First-principles data

cubic Al1 Os1 [Pm-3m], suspended (100)-oriented film, 0.45 nm in thickness,, 3 atomic planes, both outermost planes Al, [010] transport at 300 K, from projections onto atom-centered spheres | r2SCAN (remark: the relaxation wasn't fully converged; magnetic here, unlike the bulk, perhaps spuriously) | relative contribution of atomic layer 1 from the top (aluminum) to the ballistic conductance: 12.7 % | relative contribution of atomic layer 2 from the top (osmium) to the ballistic conductance: 74.6 %
cubic Mo [Im-3m], suspended (111)-oriented film, 1.18 nm in thickness,, 13-atomic-layer slab, ordered H adsorption on the top side at 5.8 × 10¹⁴ atoms/cm², conduction along [10-1] at 300 K, site-projected within atomic spheres | r2SCAN | relative contribution of atomic layer 6 from the top to the ballistic conductance: 6.4 % | relative contribution of atomic layer 7 from the top to the ballistic conductance: 7.1 % | relative contribution of atomic layer 8 from the top to the ballistic conductance: 7.4 % | relative contribution of atomic layer 9 from the top to the ballistic conductance: 6.1 % | relative contribution of atomic layer 10 from the top to the ballistic conductance: 6.8 % | relative contribution of atomic layer 11 from the top to the ballistic conductance: 10.0 %
orthorhombic Hf1 Si2 [Cmcm], free-standing wire, 0.92 nm across and running along [001],, 15 atoms per unit cell, composition Hf5Si10, T = 300 K, transport along the wire axis, projected onto atomic spheres | r2SCAN (remark: partly reconstructed from the ideal cut; magnetic here, unlike the bulk, perhaps spuriously; very sensitive to the Fermi level) | ballistic conductance projected onto the under-coordinated atoms, normalised to the total: 88.0 %
RhAl [Pm-3m], free-standing 0.43 nm thick (111) film, 5 atomic layers, both faces Al-terminated, 300 K, current along [10-1], by projection on atomic spheres | r2SCAN | relative contribution of atomic layer 1 from the top (aluminum) to the ballistic conductance: 10.2 % | relative contribution of atomic layer 2 from the top (rhodium) to the ballistic conductance: 35.7 % | relative contribution of atomic layer 3 from the top (aluminum) to the ballistic conductance: 8.1 %
hexagonal Si2 Ta1 [P6222], suspended (10-11)-oriented film, 0.78 nm in thickness,, 20 atomic layers, symmetric Si termination, as-cut d_12 = 0.67 Å to the subsurface Si layer, T = 300 K, I ∥ [1-210], atomic-sphere projection | r2SCAN | relative contribution of atomic layer 1 from the top (silicon) to the ballistic conductance: 3.1 % | relative contribution of atomic layer 2 from the top (silicon) to the ballistic conductance: 3.2 % | relative contribution of atomic layer 3 from the top (silicon) to the ballistic conductance: 6.1 % | relative contribution of atomic layer 4 from the top (silicon) to the ballistic conductance: 2.5 % | relative contribution of atomic layer 5 from the top (tantalum) to the ballistic conductance: 15.3 % | relative contribution of atomic layer 6 from the top (tantalum) to the ballistic conductance: 12.1 %
orthorhombic Pd1 Si1 [Pnma], suspended (010)-oriented film, 1.21 nm in thickness,, 7-layer slab at 300 K, current in the [100] direction, from site projections within atomic spheres | r2SCAN | fraction of the ballistic conductance carried by layer 1 from the top (Pd/Si): 17.9 % | fraction of the ballistic conductance carried by layer 2 from the top (Pd/Si): 13.4 % | fraction of the ballistic conductance carried by layer 3 from the top (Pd/Si): 12.4 % | fraction of the ballistic conductance carried by layer 4 from the top (Pd/Si): 12.7 %